[DFT (PBE)] Ni8GeSi3 (Pm, #6), -2.4% uniaxial deformation along [001]: longest distance from Ni to its first shell of neighbours = 2.917 Å, mean transverse strain = 1.054 %
[PBE+D3(BJ)] ZrSSe (P-3m1, #164): volume = 23.0 Å³/atom